{"compound": "gas-phase dissociative electron attachment e⁻ + CH3CHFCH3 → iPr + F⁻", "system": "parent molecule: 2-fluoropropane", "method": "ωB97M-V//ωB97X-D3(BJ)", "remark": "not checked against measurements", "thermochemical threshold energy at 0 K [eV]": 1.58}
{"compound": "electron-induced cleavage of a free VO(OH)2 molecule into neutral VO(OH), the OH⁺ fragment ion and 2 outgoing electrons", "method": "CCSD(T)//ωB97X-D3(BJ)", "remark": "not checked against measurements; some of this molecule's thresholds have a large triples correction", "thermochemical threshold energy at 0 K [eV]": 17.92}
{"compound": "gas-phase ion-pair formation e⁻ + RuCpH(CO)2 → RuCpH(CO)⁻ + CO⁺ + e⁻", "method": "B2GP-PLYP-D3(BJ)//ωB97X-D3(BJ)", "remark": "not checked against measurements", "thermochemical threshold energy at 0 K [eV]": 15.16}
{"compound": "the gas-phase dissociative ionization e⁻ + Co(CO)(NO)(PH3) → Co(NO)(PH3)⁺ + CO + 2 e⁻", "method": "CCSD(T)//ωB97X-D3(BJ)", "remark": "not checked against measurements; some of this molecule's thresholds have a large triples correction; a ground state's spin is unsure", "thermochemical threshold energy at 0 K [eV]": 8.18}
{"compound": "dissociative electron ionisation of an isolated ScBr molecule into Sc⁺, neutral Br and 2 outgoing electrons", "method": "CCSD(T)//ωB97X-D3(BJ)", "remark": "not checked against measurements; includes a large, rough spin-orbit shift; a ground state's spin is unsure", "thermochemical threshold energy at 0 K [eV]": 10.25}
{"compound": "gas-phase electron-impact ion-pair formation H2S2 + e⁻ → SH⁺ + SH⁻ + e⁻", "system": "parent molecule: disulfane", "method": "PBE0-D3(BJ)//ωB97X-D3(BJ)", "remark": "not checked against measurements", "thermochemical threshold energy at 0 K [eV]": 10.88}
{"compound": "gas-phase ion-pair formation e⁻ + GeMeBr3 → GeMeBr2⁺ + Br⁻ + e⁻", "method": "CCSD(T)//ωB97X-D3(BJ)", "remark": "not checked against measurements", "thermochemical threshold energy at 0 K [eV]": 7.56}
{"compound": "electron-attachment-induced cleavage of vapor-phase GeHF into neutral GeH and the atomic fluorine anion", "method": "CCSD(T)//ωB97X-D3(BJ)", "remark": "not checked against measurements", "thermochemical threshold energy at 0 K [eV]": 1.94}
{"compound": "gas-phase dissociative ionization e⁻ + SeMe(SMe) → Se(SMe)⁺ + CH3 + 2 e⁻", "method": "PBE0-D3(BJ)//ωB97X-D3(BJ)", "remark": "not checked against measurements", "thermochemical threshold energy at 0 K [eV]": 10.77}
{"compound": "the gas-phase ion-pair formation e⁻ + TaH2 → TaH⁺ + H⁻ + e⁻", "method": "CCSD(T)//ωB97X-D3(BJ)", "remark": "not checked against measurements; a ground state's spin is unsure", "thermochemical threshold energy at 0 K [eV]": 9.29}
{"compound": "gas-phase dissociative ionization e⁻ + Mn(MeCp) → Mn + MeCp⁺ + 2 e⁻", "method": "PBE0-D3(BJ)//ωB97X-D3(BJ)", "remark": "not checked against measurements; a ground state's spin is unsure", "thermochemical threshold energy at 0 K [eV]": 10.38}
{"compound": "gas-phase dissociative attachment (e + Ru(CO)3 → CO + Ru(CO)2⁻)", "method": "B2GP-PLYP-D3(BJ)//ωB97X-D3(BJ)", "remark": "not checked against measurements", "thermochemical threshold energy at 0 K [eV]": 0.36}
{"compound": "gas-phase dissociative ionization e⁻ + MoCp2Cl2 → MoCpCl2 + Cp⁺ + 2 e⁻", "method": "r²SCAN-D4//ωB97X-D3(BJ)", "remark": "not checked against measurements", "thermochemical threshold energy at 0 K [eV]": 10.54}
{"compound": "process Ru(O)H2(g) + e⁻ → RuH2⁺(g, rearranged) + O(g) + 2e⁻", "method": "r²SCAN-D4//ωB97X-D3(BJ)", "remark": "not checked against measurements", "thermochemical threshold energy at 0 K [eV]": 13.19}
{"compound": "I⁺ fragment ion production via e⁻ + GeH2I2 → GeH2I + I⁺ + 2e⁻ in the gas phase", "method": "PBE0-D3(BJ)//ωB97X-D3(BJ)", "remark": "not checked against measurements", "thermochemical threshold energy at 0 K [eV]": 13.08}
{"compound": "F⁺ fragment ion production via e⁻ + MoF3(NH2) → MoF2(NH2) + F⁺ + 2e⁻ in the gas phase", "method": "r²SCAN-D4//ωB97X-D3(BJ)", "remark": "not checked against measurements", "thermochemical threshold energy at 0 K [eV]": 22.27}
{"compound": "reaction GaF(NH2)(g) + e⁻ → Ga(NH2)⁺(g) + F(g) + 2e⁻", "method": "PBE0-D3(BJ)//ωB97X-D3(BJ)", "remark": "not checked against measurements", "thermochemical threshold energy at 0 K [eV]": 11.92}
{"compound": "the gas-phase dissociative ionization e⁻ + PhCF3 → C7H4F3 (SMILES FC(F)(F)c1[c]cccc1) + H⁺ + 2 e⁻", "system": "parent molecule: trifluoromethylbenzene", "method": "r²SCAN-D4//ωB97X-D3(BJ)", "thermochemical threshold energy at 0 K [eV]": 18.23}
{"compound": "the gas-phase dissociative ionization e⁻ + Al(tBu)3 → Al(tBu)2⁺ + tBu + 2 e⁻", "method": "r²SCAN-D4//ωB97X-D3(BJ)", "remark": "not checked against measurements", "thermochemical threshold energy at 0 K [eV]": 8.38}
{"compound": "reaction CoCl2(OH)(g) + e⁻ → CoCl2⁺(g) + OH⁻(g) + e⁻", "method": "PBE0-D3(BJ)//ωB97X-D3(BJ)", "remark": "not checked against measurements", "thermochemical threshold energy at 0 K [eV]": 10.76}
{"compound": "the gas-phase dissociative ionization e⁻ + ZnMeBr → ZnBr⁺ + CH3 + 2 e⁻", "method": "r²SCAN-D4//ωB97X-D3(BJ)", "remark": "not checked against measurements", "thermochemical threshold energy at 0 K [eV]": 11.83}
{"compound": "gas-phase dissociative ionization e⁻ + ZnMe(OMe) → Zn(OMe)⁺ + CH3 + 2 e⁻", "method": "PBE0-D3(BJ)//ωB97X-D3(BJ)", "remark": "not checked against measurements", "thermochemical threshold energy at 0 K [eV]": 11.54}
{"compound": "the gas-phase dissociative electron attachment e⁻ + SiMe2Ph → SiMe2 + Ph⁻", "method": "PBE0-D3(BJ)//ωB97X-D3(BJ)", "remark": "not checked against measurements", "thermochemical threshold energy at 0 K [eV]": 2.40}
{"compound": "gas-phase ion-pair formation e⁻ + BH3(SMe2) → BH2(SMe2)⁺ + H⁻ + e⁻", "method": "B2GP-PLYP-D3(BJ)//ωB97X-D3(BJ)", "remark": "not checked against measurements", "thermochemical threshold energy at 0 K [eV]": 9.21}